formula	symmetry	case	method	result	experimental value
NbRuRhCu	P4mm	on the lattice of NbRuRhAl	DFT-PBEsol	density of states within about 0.2 eV of the Fermi level 0.670 states/eV per atom; mean Fermi velocity 3.466 10⁵ m/s; Drude plasma energy (mean over directions) 4.282 eV; Drude plasma energy (in the basal plane) 4.798 eV; Drude plasma energy (along c) 2.995 eV; resistivity times mean free path, ρλ (mean over directions) 13.14 10⁻¹⁶ Ω m²	-
hcp magnesium	P6<sub>3</sub>/mmc, no. 194	biaxially strained by -3% in the (0001) plane	DFT-PBEsol	density of states within about 0.2 eV of the Fermi level 0.397 states/eV per atom; mean Fermi velocity 9.713 10⁵ m/s; Drude plasma energy (mean over directions) 7.760 eV; Drude plasma energy (in the basal plane) 7.270 eV; Drude plasma energy (along c) 8.656 eV; resistivity times mean free path, ρλ (mean over directions) 9.505 10⁻¹⁶ Ω m²	-
HfN<sub>4</sub>Nb<sub>2</sub>Zr	P-6m2, no. 187	-	WC	density of states within about 0.2 eV of the Fermi level 0.362 states/eV per atom	-
hexagonal ReB2	P63/mmc	+1% uniaxial strain along [0001]	DFT-r2SCAN	density of states within about 0.2 eV of the Fermi level 0.205 states/eV per atom; energy relative to the unstrained cell 2.914 meV/atom; uniaxial stress, positive in tension 10.27 GPa	-
RhAl	P63/mmc	-	rev-vdW-DF2	density of states within about 0.2 eV of the Fermi level 0.707 states/eV per atom; mean Fermi velocity 4.857 10⁵ m/s	-
Bi<sub>2</sub>Ga<sub>2</sub>InP	I-4m2, no. 119	-	WC	density of states within about 0.2 eV of the Fermi level 0.146 states/eV per atom	-
lanthanum hexaboride (LaB<sub>6</sub>)	Pm-3m, no. 221	-	WC	density of states within about 0.2 eV of the Fermi level 0.131 states/eV per atom	-
omega-phase titanium	-	-0.5% axial strain in the [1-100] direction	DFT (LDA)	density of states within about 0.2 eV of the Fermi level 0.977 states/eV per atom; mean Fermi velocity 2.462 10⁵ m/s; energy relative to the unstrained cell 0.269 meV/atom; uniaxial stress, positive in tension -0.759 GPa	-
Au<sub>2</sub>InSc	Fm-3m, no. 225	-	DFT-PBEsol	density of states within about 0.2 eV of the Fermi level 0.445 states/eV per atom; mean Fermi velocity 7.265 10⁵ m/s; shear modulus (Hill average) 28.99 GPa; Young's modulus (Hill average) 80.52 GPa; elastic constant C11 132.7 GPa; elastic constant C12 114.4 GPa	-
fluorite-type CoSi2	Fm-3m	at 8 GPa	DFT-r2SCAN	density of states within about 0.2 eV of the Fermi level 0.309 states/eV per atom; mean Fermi velocity 8.064 10⁵ m/s; Drude plasma energy (mean over directions) 6.712 eV; resistivity times mean free path, ρλ (mean over directions) 9.120 10⁻¹⁶ Ω m²	CoSi2 (Fm-3m) at ambient pressure: plasma energy = 5.8 eV (optical)
TiNbN	P3m1	-	DFT-PBEsol	density of states within about 0.2 eV of the Fermi level 0.319 states/eV per atom; mean Fermi velocity 2.863 10⁵ m/s; shear modulus (Hill average) 111.9 GPa; Young's modulus (Hill average) 288.7 GPa; elastic constant C11 419.7 GPa; elastic constant C12 146.0 GPa	-
CuIr	P-3m1	-	DFT-PBE	density of states within about 0.2 eV of the Fermi level 0.899 states/eV per atom; mean Fermi velocity 3.996 10⁵ m/s	-